Calculated properties

At the PBEsol on HSE06 geometries level, the model's only O atom bonded to one Al, one In and one Zn in the amorphous InGa3Zn2O8 in a stack of a-Al₂O₃ on a-InGa₃Zn₂O₈ (remark: atoms' shifts narrowly missed their lab check; one small model of the interface) shows an initial-state ΔEB(O 1s) relative to the mean EB inside amorphous InGa₃Zn₂O₈ of -0.91 eV.
According to r2SCAN, an O atom (bonded to 1 In and 2 Zn; 3.61 Å from the defect) at interstitial H (charge +1; as a hydroxyl; nearest metals Ga at 2.4 Å, Zn at 2.5 Å, In at 2.5 Å, Zn at 2.7 Å and In at 2.7 Å) in amorphous In-Ga-Zn oxide (In:Ga:Zn = 4:2:3) (remark: not checked against measurements; a learned potential made the glass; without the cell's charged background, about 0.2 eV higher per unit of positive charge; with the core hole its sign may differ) has an initial-state O 1s core-level binding energy shift relative to the O average in the defect-free film of -0.17 eV and a ΔEB(O 1s, initial state) with respect to the same site in the defect-free cell of 0.03 eV.
At the r2SCAN level, an O atom (bonded to 1 In, 1 Ga and 1 Zn; 3.40 Å from the defect) at an O vacancy holding one H (charge -1; as H on metal; the missing O was bonded to 3 In and 1 Zn; nearest metals Zn at 1.5 Å, Zn at 1.7 Å, Zn at 1.8 Å, Zn at 2.4 Å and Zn at 3.2 Å) in amorphous-phase InGaZnO₄ (remark: not checked against measurements; a learned potential made the glass; metals trap two of the electrons, and in HSE06 such forms are almost never as stable as charge +1; includes a lasting rearrangement of the glass; without the cell's charged background, about 0.2 eV higher per unit of positive charge; with the core hole its sign may differ) shows an initial-state O 1s core-level binding energy shift relative to the O average in the defect-free film of -0.28 eV and a ΔEB(O 1s, initial state) with respect to the same site in the defect-free cell of -0.06 eV.
According to r2SCAN, an O atom (bonded to 1 In, 1 Ga and 2 Zn; 3.71 Å from the defect) at an O vacancy holding two H (charge +2; as one H on metal and a hydroxyl; the missing O was bonded to 2 In and 2 Zn; nearest metals In at 2.2 Å, In at 2.6 Å, Zn at 2.7 Å, Zn at 3.0 Å and In at 3.8 Å) in amorphous oxide with a metal composition of In:Ga:Zn = 2:1:2 (remark: not checked against measurements; a learned potential made the glass; the structure isn't a minimum in HSE06; without the cell's charged background, about 0.2 eV higher per unit of positive charge; with the core hole its sign may differ) has an initial-state O 1s core-level binding energy shift relative to the O average in the defect-free film of -0.12 eV and a ΔEB(O 1s, initial state) with respect to the same site in the defect-free cell of 0.08 eV.
At the r2SCAN level, an O atom (bonded to 2 In, 1 Ga and 1 Zn; 2.92 Å from the defect) at interstitial H (charge -1; as H on metal; nearest metals In at 1.7 Å, In at 2.1 Å, In at 3.1 Å, In at 3.5 Å and Ga at 4.0 Å) in amorphous oxide with a metal composition of In:Ga:Zn = 3:1:1 (remark: not checked against measurements; a learned potential made the glass; usually not the lowest form at this charge; includes a lasting rearrangement of the glass; without the cell's charged background, about 0.2 eV higher per unit of positive charge; with the core hole its sign may differ) shows an initial-state O 1s core-level binding energy shift relative to the O average in the defect-free film of 0.03 eV and a ΔEB(O 1s, initial state) with respect to the same site in the defect-free cell of 0.00 eV.
At the r2SCAN level, an O atom (bonded to 1 In and 3 Ga; 2.81 Å from the defect) at an O vacancy (charge 0; the missing O was bonded to 3 Ga; nearest metals Ga at 1.5 Å, Ga at 1.6 Å, Ga at 2.3 Å, In at 3.1 Å and Ga at 3.4 Å) in amorphous In-Ga-O with In:Ga = 1:5 (remark: not checked against measurements; a learned potential made the glass; with the core hole its sign may differ) shows an initial-state O 1s core-level binding energy shift relative to the O average in the defect-free film of 0.23 eV and a ΔEB(O 1s, initial state) with respect to the same site in the defect-free cell of 0.04 eV.
At the r2SCAN level, an O atom (bonded to 1 In and 2 Ga; 2.89 Å from the defect) at an O vacancy (charge 0; the missing O was bonded to 1 In, 1 Ga and 2 Zn; nearest metals Ga at 1.7 Å, Zn at 1.8 Å, Zn at 1.9 Å, In at 2.6 Å and Ga at 3.3 Å) in amorphous oxide with a metal composition of In:Ga:Zn = 3:1:2 (remark: not checked against measurements; a learned potential made the glass; with the core hole its sign may differ) shows an initial-state O 1s core-level binding energy shift relative to the O average in the defect-free film of 0.25 eV and a ΔEB(O 1s, initial state) with respect to the same site in the defect-free cell of -0.02 eV.
According to r2SCAN, an O atom (bonded to 2 In and 2 Zn; 3.58 Å from the defect) at an O vacancy holding two H (charge +2; as one H on metal and a hydroxyl; the missing O was bonded to 2 In and 1 Ga; nearest metals Ga at 1.7 Å, In at 2.1 Å, Zn at 3.2 Å, In at 3.3 Å and Zn at 3.4 Å) in amorphous oxide with a metal composition of In:Ga:Zn = 5:1:6 (remark: not checked against measurements; a learned potential made the glass; without the cell's charged background, about 0.2 eV higher per unit of positive charge; with the core hole its sign may differ) has an initial-state O 1s core-level binding energy shift relative to the O average in the defect-free film of 0.03 eV and a ΔEB(O 1s, initial state) with respect to the same site in the defect-free cell of 0.01 eV.
At the r2SCAN level, an O atom (of a hydroxyl; neighbours In at 2.21 Å (which has 6 O), In at 2.25 Å (6 O), In at 2.41 Å (7 O); H at 0.973 Å; 0.97 Å from the defect) at interstitial H (charge +1; as a hydroxyl; nearest metals In at 2.7 Å, In at 2.8 Å, In at 2.8 Å, Ga at 3.0 Å and In at 3.2 Å) in amorphous In-Ga-O with In:Ga = 3:1 (remark: not checked against measurements; a learned potential made the glass; includes a lasting rearrangement of the glass; without the cell's charged background, about 0.2 eV higher per unit of positive charge; with the core hole its sign may differ) shows an initial-state O 1s core-level binding energy shift relative to the O average in the defect-free film of 0.77 eV and a ΔEB(O 1s, initial state) with respect to the same site in the defect-free cell of 0.81 eV.
At the r2SCAN level, an O atom (bonded to 2 In and 1 Ga; 2.55 Å from the defect) at an O vacancy holding two H (charge 0; as two H on metals; the missing O was bonded to 3 In and 1 Ga; nearest metals In at 2.2 Å, In at 2.2 Å, In at 2.2 Å, Ga at 2.3 Å and In at 3.1 Å) in amorphous oxide with a metal composition of In:Ga:Zn = 4:1:1 (remark: not checked against measurements; a learned potential made the glass; with the core hole its sign may differ) shows an initial-state O 1s core-level binding energy shift relative to the O average in the defect-free film of -0.21 eV and a ΔEB(O 1s, initial state) with respect to the same site in the defect-free cell of -0.14 eV.
According to r2SCAN, an O atom (bonded to 1 In and 3 Zn; 3.95 Å from the defect) at interstitial H (charge +1; as a hydroxyl; nearest metals Zn at 2.4 Å, Zn at 2.5 Å, Zn at 2.5 Å, Zn at 2.5 Å and In at 2.6 Å) in amorphous In-Zn-O with In:Zn = 1:3 (remark: not checked against measurements; a learned potential made the glass; without the cell's charged background, about 0.2 eV higher per unit of positive charge; with the core hole its sign may differ) has an initial-state O 1s core-level binding energy shift relative to the O average in the defect-free film of 0.43 eV and a ΔEB(O 1s, initial state) with respect to the same site in the defect-free cell of 0.28 eV.
According to r2SCAN, an O atom (bonded to 1 In and 3 Zn; 3.27 Å from the defect) at an O vacancy holding one H (charge +1; as H on metal; the missing O was bonded to 1 In and 2 Zn; nearest metals Zn at 1.9 Å, In at 2.1 Å, Zn at 2.4 Å, Zn at 3.0 Å and Zn at 3.0 Å) in amorphous In-Ga-Zn oxide (In:Ga:Zn = 1:3:6) (remark: not checked against measurements; a learned potential made the glass; without the cell's charged background, about 0.2 eV higher per unit of positive charge; with the core hole its sign may differ) has an initial-state O 1s core-level binding energy shift relative to the O average in the defect-free film of 0.33 eV and a ΔEB(O 1s, initial state) with respect to the same site in the defect-free cell of 0.14 eV.
According to r2SCAN, an O atom (neighbours Ga at 1.88 Å (which has 4 O), Zn at 2.06 Å (4 O), In at 2.15 Å (6 O), In at 2.44 Å (6 O)) in amorphous In-Ga-Zn oxide (In:Ga:Zn = 1:1:2) (defect-free, quenched sample 5) (remark: not checked against measurements; a learned potential made the glass) has an initial-state O 1s core-level binding energy shift relative to the O average in the defect-free film of 0.26 eV.
At the r2SCAN level, an O atom (bonded to 2 In and 1 Ga; 2.64 Å from the defect) at interstitial H (charge +1; as a hydroxyl; nearest metals Ga at 2.3 Å, Zn at 2.6 Å, Ga at 2.9 Å, In at 3.1 Å and Ga at 3.2 Å) in amorphous oxide with a metal composition of In:Ga:Zn = 2:2:1 (remark: not checked against measurements; a learned potential made the glass; includes a lasting rearrangement of the glass; without the cell's charged background, about 0.2 eV higher per unit of positive charge; with the core hole its sign may differ) shows an initial-state O 1s core-level binding energy shift relative to the O average in the defect-free film of 0.18 eV and a ΔEB(O 1s, initial state) with respect to the same site in the defect-free cell of 0.28 eV.
At the r2SCAN level, an O atom (bonded to 4 In; 3.65 Å from the defect) (the higher in shift of 2 such) at an O vacancy (charge +2; the missing O was bonded to 3 In; nearest metals In at 2.2 Å, In at 2.6 Å, In at 2.7 Å, In at 3.4 Å and In at 3.7 Å) in amorphous-phase In₂O₃ (remark: not checked against measurements; a learned potential made the glass; includes a lasting rearrangement of the glass; without the cell's charged background, about 0.2 eV higher per unit of positive charge; with the core hole its sign may differ) shows an initial-state O 1s core-level binding energy shift relative to the O average in the defect-free film of 0.68 eV and a ΔEB(O 1s, initial state) with respect to the same site in the defect-free cell of 0.11 eV.
According to r2SCAN, an O atom (bonded to 3 In and 1 Zn; 3.33 Å from the defect) at an O vacancy holding one H (charge -1; as H on metal; the missing O was bonded to 3 In and 1 Zn; nearest metals Zn at 1.8 Å, In at 1.8 Å, In at 2.2 Å, Zn at 2.9 Å and In at 3.2 Å) in amorphous In-Zn-O with In:Zn = 2:1 (remark: not checked against measurements; a learned potential made the glass; it may ionize in a larger cell; metals trap two of the electrons, and in HSE06 such forms are almost never as stable as charge +1; without the cell's charged background, about 0.2 eV higher per unit of positive charge; with the core hole its sign may differ) has an initial-state O 1s core-level binding energy shift relative to the O average in the defect-free film of 0.07 eV and a ΔEB(O 1s, initial state) with respect to the same site in the defect-free cell of 0.12 eV.
According to r2SCAN, an O atom (bonded to 1 Ga and 3 Zn; 2.92 Å from the defect) at an O vacancy holding one H (charge -1; as H on metal; the missing O was bonded to 1 Ga and 3 Zn; nearest metals Ga at 1.5 Å, Zn at 1.7 Å, Zn at 1.8 Å, Zn at 2.0 Å and Ga at 3.3 Å) in amorphous Ga-Zn oxide (Ga:Zn = 1:1) (remark: not checked against measurements; a learned potential made the glass; metals trap two of the electrons, and in HSE06 such forms are almost never as stable as charge +1; without the cell's charged background, about 0.2 eV higher per unit of positive charge; with the core hole its sign may differ) has an initial-state O 1s core-level binding energy shift relative to the O average in the defect-free film of -0.47 eV and a ΔEB(O 1s, initial state) with respect to the same site in the defect-free cell of 0.03 eV.
According to r2SCAN, an O atom (bonded to 2 Ga and 1 Zn; to 2 Ga and 2 Zn without the defect; 2.26 Å from the defect) at an O vacancy holding two H (charge +2; as one H on metal and a hydroxyl; the missing O was bonded to 1 Ga and 3 Zn; nearest metals Ga at 1.9 Å, Zn at 1.9 Å, Zn at 2.1 Å, Zn at 2.8 Å and Zn at 3.3 Å) in amorphous Ga-Zn-O with Ga:Zn = 1:2 (remark: not checked against measurements; a learned potential made the glass; without the cell's charged background, about 0.2 eV higher per unit of positive charge; with the core hole its sign may differ) has an initial-state O 1s core-level binding energy shift relative to the O average in the defect-free film of 0.01 eV and a ΔEB(O 1s, initial state) with respect to the same site in the defect-free cell of 0.16 eV.
According to r2SCAN, an O atom (bonded to 3 Ga; 2.66 Å from the defect) (the higher in shift of 2 such) at an O vacancy holding one H (charge +1; as H on metal; the missing O was bonded to 3 Ga; nearest metals Ga at 1.7 Å, Ga at 1.9 Å, Ga at 2.5 Å, Ga at 3.1 Å and Ga at 3.5 Å) in amorphous-phase Ga₂O₃ (remark: not checked against measurements; a learned potential made the glass; without the cell's charged background, about 0.2 eV higher per unit of positive charge; with the core hole its sign may differ) has an initial-state O 1s core-level binding energy shift relative to the O average in the defect-free film of 0.32 eV and a ΔEB(O 1s, initial state) with respect to the same site in the defect-free cell of 0.10 eV.
At the r2SCAN level, an O atom (bonded to 1 In and 2 Ga; 3.92 Å from the defect) at interstitial H (charge +1; as a hydroxyl; nearest metals Ga at 2.5 Å, In at 2.7 Å, Zn at 2.7 Å, In at 2.9 Å and Ga at 2.9 Å) in amorphous oxide with a metal composition of In:Ga:Zn = 1:2:1 (remark: not checked against measurements; a learned potential made the glass; without the cell's charged background, about 0.2 eV higher per unit of positive charge; with the core hole its sign may differ) shows an initial-state O 1s core-level binding energy shift relative to the O average in the defect-free film of 0.14 eV and a ΔEB(O 1s, initial state) with respect to the same site in the defect-free cell of -0.07 eV.